DFT results

the reaction CoCl2* + H* → CoCl* + HCl* on Co/Si-terminated CoSi(100) precovered with 15.4 H per nm², 1.17 nm² cell
functional: harmonic transition-state theory on rev-vdW-DF2
remark: this method missed its lab check on clean surfaces' barriers; the program warned about an electronic state; no saddle, and the path may rise further
log₁₀(k_−1/s⁻¹), reverse step, per site with θ = 1 for each reacting adsorbate, T = 300 °C: 4.6

dissociation of H from adsorbed BH2OC(CH3)(CHC(CH3)(O)), leaving BHOC(CH3)(CHC(CH3)(O))* with H* also adsorbed, at Rh(100)
functional: harmonic transition-state theory on rev-vdW-DF2
remark: this method missed its lab check on barriers; a bond is so stretched that an adsorbate may be little more than its pieces
log₁₀(k_−1/s⁻¹), reverse step, per site with θ = 1 for each reacting adsorbate, T = 300 °C: 7.1

reaction IrCp(CO)* → Ir(Cp)* + CO* on Ir(100)
functional: harmonic transition-state theory on rev-vdW-DF2
remark: this method missed its lab check on barriers; an earlier saddle may be higher
log₁₀(k_−1/s⁻¹), reverse step, per site with θ = 1 for each reacting adsorbate, T = 300 °C: 4.9

reaction Ru(C6H6)(chd)* + O* → Ru(cyclo[CH2CHCHCHCHCH])(C6H6)* + OH* on Ru(10-11), chd: 1,3-cyclohexadiene
functional: harmonic transition-state theory on rev-vdW-DF2
remark: this method missed its lab check on barriers; an adsorbate's ring lies on the surface, and has nearly left its metal
log₁₀(k_−1/s⁻¹), reverse step, per site with θ = 1 for each reacting adsorbate, T = 300 °C: -30.8

reaction MoO(acac)2(OH)* → MoO2(acac)2* + H* on Mo(111), acac: acetylacetonate
functional: harmonic transition-state theory on rev-vdW-DF2
remark: this method missed its lab check on barriers; the barrier may be far too high, as the path may not begin at the reactant's lowest pose
log₁₀(k_−1/s⁻¹), reverse step, per site with θ = 1 for each reacting adsorbate, T = 300 °C: 1.4

dissociation of adsorbed Al(C2H5)3F into adsorbed Al(C2H5)3 and F on the Al/Ru-terminated RuAl(110) surface
functional: harmonic transition-state theory on rev-vdW-DF2
remark: this method missed its lab check on barriers
log₁₀(k_−1/s⁻¹), reverse step, per site with θ = 1 for each reacting adsorbate, T = 300 °C: 11.6

breakdown of SiClCH2CHCH2 already adsorbed on Co/Si-terminated CoSi2(110) into CH2CHCH2* and SiCl*
functional: harmonic transition-state theory on rev-vdW-DF2
remark: this method missed its lab check on barriers; a lower minimum than the products' lies just after the saddle
log₁₀(k_−1/s⁻¹), reverse step, per site with θ = 1 for each reacting adsorbate, T = 300 °C: 3.3

HCN* → CN* + H* on Si-terminated Mo3Si(110) with 17.7 Si/nm² preadsorbed, 1.35 nm² cell
functional: harmonic transition-state theory on RPBE//rev-vdW-DF2
remark: the surface itself rearranges; the layer rearranges into a lower form than its reference; the search may have missed a lower arrangement of the layer; the saddle is mainly another motion than the bond's breaking
log₁₀(k_−1/s⁻¹), reverse step, per site with θ = 1 for each reacting adsorbate, T = 300 °C: 9.9